compound; space group; functional; result
Cu3TaNbO8; P1; DFT (r2SCAN); "hole effective mass at 4° from [1−1−1] 3.7 m0; hole effective mass at 22° from [11−1] 8.0 m0; hole effective mass at 23° from [1−11] 10 m0"
Na3Mn2PuO6; #12; r2SCAN+U; "hole band mass in a direction inclined at 2° to [100] 5.7 m0; hole effective mass along b 6.8 m0; hole effective mass at 2° from the normal to the ab plane 46 m0"
NaCl·H2O; #51; r2SCAN+rVV10; "hole effective mass along the a axis 3.3 m0; c-axis hole effective mass 8.2 m0; hole effective mass along b 17 m0"
LaTbNBr3; C2/m; r2SCAN+rVV10; hole effective mass along b 0.79 m0
La2CdCl8; C2/m; r2SCAN+rVV10; "hole effective mass along b 2.5 m0; hole effective mass at 29° from [101] 3.5 m0; hole effective mass at 21° from [10−1] 17 m0"
SrBi3O4Cl3; #107; r2SCAN+rVV10; ab-plane hole mass 1.2 m0
Na2CeO3; #12; DFT (r2SCAN); "hole band mass in a direction inclined at 12° to [100] 2.2 m0; hole effective mass along b 3.7 m0; hole effective mass at 12° from the normal to the ab plane 9.6 m0"
Ca2MgRhO6; P21/c; DFT (r2SCAN); "hole effective mass along b 3.0 m0; hole effective mass at 7° from the normal to the ab plane 3.0 m0; hole band mass in a direction inclined at 7° to [100] 4.5 m0"